DFT results

We ran a collision-limit estimate on ωB97M(2)//PBE0-D3(BJ) with Lindemann falloff on the gas-phase reaction cyclo[C(C(CH2)(CH3))CHCHC(CH3)CHCH] → cyclo[C(C(CH2)2)CHCHC(CH3)CHCH] + H (remark: not checked against measurements) and found that its log10 of an upper bound on the rate constant in s⁻¹ (300 °C, in 100 Pa of N2) is -17.3.
We ran a collision-limit estimate on ωB97M-V//PBE0-D3(BJ) with Lindemann falloff on the gas-phase reaction AlI → Al + I (remark: not checked against measurements) and found that its log10 of an upper bound on the rate constant in s⁻¹ (300 °C, in 100 Pa of N2) is -25.2.
When the gas-phase reaction Al(CH3CH(CH2)CH3)F2 → Al(CH3CH(CH2)CH3)F + F is calculated with a collision-limit estimate on r2SCAN-D4//PBE0-D3(BJ) with Lindemann falloff (remark: not checked against measurements), the log10 of an upper bound on the rate constant in s⁻¹ (300 °C, in 100 Pa of N2) is -41.5.
We ran a collision-limit estimate on ωB97M(2)//PBE0-D3(BJ) with Lindemann falloff on the gas-phase reaction C6H6 → cyclo[CCHCHCHCHCH] + H (remark: not checked against measurements) and found that its log10 of an upper bound on the rate constant in s⁻¹ (300 °C, in 100 Pa of N2) is -25.6.